- UNb3 (P21/m): r2SCAN V/N 19 Å^3/atom